With DFT-HSE06, we obtain for rhombohedral intermetallic Pd<sub>6</sub>Cd in No. 148 (on the lattice of Pd6In) a calculated VBM–CBM gap of 0.00 eV. Calculations on InScN2 in P-3m1 (P-3m1 order with 50% unlike pairs) with DFT-r2SCAN yield an average volume per atom of 14.1 A^3/atom. With HSEsol, we obtain for an ultrathin sheet of tin molybdenum sulfide SnMoS<sub>4</sub> (remark: doubtful: the gap is so narrow that the bands may be crossed or inverted) a calculated VBM–CBM gap of 0.13 eV. Calculations on cubic PoSe<sub>3</sub> in No. 229 (+0.75% biaxial strain in the (001) plane) with PET-MAD-S 1.6 (machine-learned potential) yield an average volume per atom of 26.2 A^3/atom. With TASK, we obtain for orthorhombic CaGe<sub>2</sub>Te<sub>3</sub> in No. 71 (remark: doubtful) an electron effective mass of 0.11 m_0. Calculations on orthorhombic intermetallic Ag<sub>5</sub>Pd<sub>3</sub>Al in No. 44 (-1.2% biaxial strain in the (010) plane) with OFR2 yield a density of states within about 0.2 eV of the Fermi energy of 0.286 states/eV per atom. With HSE06+D3, we obtain for rhombohedral C<sub>4</sub>F<sub>6</sub> in No. 166 a ρ<sub>calc</sub> of 1.935 g/cm3, a mean NN distance of 1.312 Å, a shortest F nearest-neighbour distance of 1.342 Å and a maximum first-shell bond length around fluorine of 1.342 Å. Calculations on tetragonal yttrium oxytelluride in No. 139 with PET-OMat-S (machine-learned potential) yield an average volume per atom of 19.4 A^3/atom.